Calculated properties

HISS gives Mg_Hf in m-hafnia (net magnetization 1 μB (q = +1), 0 μB (q = 0)) (remark: the same atoms are lower as another defect; such values missed their lab check) an effective phonon energy at charge +1, +1/0 configuration coordinate of 34 meV, an E_rel (q = 0, from the q = +1 geometry) of 1.67 eV, a Huang–Rhys factor in charge state 0, starting from the geometry of charge state +1 of 40, an effective phonon energy at charge 0, +1/0 configuration coordinate of 38 meV and a free-to-bound emission linewidth at 0 K (electron capture in charge state +1) of 0.63 eV.